| Compound | Space group | Case | Functional | Result |
|---|---|---|---|---|
| ordered Sn0.5Ge0.5S0.5Se1.5 | P3m1 | +2% [1-100] uniaxial strain, lateral dimensions fixed | r2SCAN+D3(BJ) | avg. NN distance rNN 2.595 Å; shortest Sn–X distance (X in the first shell) 2.580 Å; maximum first-shell bond length around tin 2.688 Å |
| ordered Sn0.5Ge0.5Te | Cm | +2.25% biaxial (001) strain at constant perpendicular cell length | PBEsol | avg. NN distance rNN 2.904 Å; shortest Te–X distance (X in the first shell) 2.842 Å; maximum first-shell bond length around tellurium 3.310 Å |
| tantalum disulfide (TaS2) | - | two-dimensional (2D) nanosheet | PBE | avg. NN distance rNN 2.480 Å; distance between the outermost atomic planes 3.067 Å; a 3.379 Å; unit-cell edge length b 5.848 Å; mean bond length between the Ta site and its 8 nearest neighbours 2.705 Å |
| L12 Pt3In | Pm-3m | +1.6% biaxial strain in the (111) plane, other dimensions held | PBEsol | avg. NN distance rNN 2.838 Å; shortest In–X distance (X in the first shell) 2.838 Å; maximum first-shell bond length around indium 2.868 Å |